Sr2RuH6 (space group Fm-3m) by DFT (r2SCAN) → energy offset between the first and second valence bands 0.00 eV
LiTl2AcCl6 (space group P2_1/c) by r2SCAN+rVV10 → E above hull 86 meV atom⁻¹, cohesive energy (E_coh) 3.83 eV per atom, crystallographic density D_x 4.96 g cm⁻³, E_form (SOC) -1.984 eV per atom
MgCo6AsP3 (space group Amm2) by DFT (r2SCAN) → J_s 0.21 T, spin polarization at the Fermi level 24 %
Rb2NaNp3O12 (space group R-3m) by DFT (r2SCAN) → E_f -2.56 eV per atom
Li2Ti2CoIrGe2 (space group P-4m2) by DFT (r2SCAN) → V/N 13.0 Å^3/atom
Rb2Gd4Cu4S9 (space group C2/m) by DFT (r2SCAN) → G 34.4 GPa, Young's modulus E 86.1 GPa, Poisson's ratio (μ) 0.25, crystallographic density D_x 5.29 g cm⁻³, bulk modulus of elasticity 57.7 GPa, universal anisotropy 0.23
Ca2Pd2Cd (space group Immm) by DFT (r2SCAN) → R(450 nm) 44 %, R(550 nm) 55 %, R(633 nm) 52 %, R(650 nm) 55 %
Y5Si3C (space group P63/mcm) by DFT (r2SCAN) → ε_2^inter(0.5 eV) 25, ε_2^inter(0.75 eV) 17, ε_2^inter(1 eV) 26, ε_2^inter(1.25 eV) 25, ε_2^inter(1.5 eV) 14, ε_2^inter(2 eV) 13